Computed values

Within ωB97X-D3(BJ), gaseous MoO2H2⁺ (doublet, rearranged, cation of: dihydridodioxomolybdenum) is found to have a min. Hirshfeld spin on one O atom of -0.02, a highest oxygen atomic spin population (Hirshfeld) of 0.08, a min. Hirshfeld spin on one H atom of 0.00 and a highest hydrogen atomic spin population (Hirshfeld) of 0.01.